DFT results

[DFT-LDA] hexagonal ordered Sn₀.₅Ge₀.₅ (P6₃mc, no. 186): energy relative to the I4̄m2 phase = -72.26 meV atom⁻¹
[r²SCAN] MoPt2-type Pt₂W (remark: without LO-TO splitting): top zone-centre optical mode = 188 cm⁻¹